Simulation summary

| compound | symmetry | system | method | remark | ³⁵Cl A-tensor eigenvalue with the smallest absolute value [MHz] | intermediate-magnitude principal value of the ³⁵Cl hyperfine tensor [MHz] | chlorine-35 hyperfine interaction principal value of greatest magnitude [MHz] |
|---|---|---|---|---|---|---|---|
| 4H-SiC | P6$_{3}$mc | Cl substitutional on C neighboring a Ti substitutional on Si, 4H polytype, charge +1, spin 1, on the quasi-cubic site of C and the quasi-cubic site of Si, about Cs symmetry, nucleus: Cl with 3 Si at 2.24 to 2.57 Å and 1 Ti at 2.41 Å, part of the defect, 2.41 Å from the atom with the most spin | HSE06 | the ground state is unsure; the isotropic part lacks core polarization; in a test radical the isotropic part was over 25% off the all-electron value | 36.5 | 36.9 | 38.5 |
| α-Al$_{2}$O$_{3}$ | R-3c | Cl substitutional on O neighboring a Mg substitutional on Al, charge +1, spin 1/2, about C1 symmetry, nucleus: Cl with 3 Al at 2.13 to 2.26 Å and 1 Mg at 2.32 Å, part of the defect, 2.75 Å from the atom with the most spin | HSE06 | this charge is never the stable one; the isotropic part lacks core polarization; in a test radical the isotropic part was over 25% off the all-electron value | -1.85 | -1.87 | 3.37 |